DFT results

According to hybrid DFT (HSE06), MgAu2Se4 in I41/a has an E_form of -0.41 eV per atom.
According to DFT (r2SCAN), PbBrI in P21/m has a calculated direct band gap of 2.847 eV.
According to DFT (LDA), CsCu4P3 in R-3m has an E_form of -0.06 eV per atom.
According to PET-OMAD-S (machine-learned potential), NbCuNi6 in Cmmm (biaxial ε∥ = -1%, (001) plane) (remark: without LO-TO splitting) has a highest-frequency Γ mode without LO–TO splitting of 286 1/cm.
According to DFT-PBEsol, BaTiN2 in P4/nmm (on the lattice of BaHfN2) has a calculated direct band gap of 0.897 eV.
According to DFT (r2SCAN), LaHfN2I in P21/m (at 2 GPa) has a calculated electronic band gap of 2.12 eV.
At the WC+SOC level, tungsten digermanide (WGe2) in I4/mmm (biaxial ε∥ = -1%, (001) plane) shows an average DOS within approximately ±0.2 eV of the Fermi level of 0.294 states/eV per atom and an avg. Fermi velocity vF of 4.544 10⁵ m/s.
According to GAM, Pb3SnSeTe3 in P4/mmm has a calculated electronic band gap of 0.24 eV.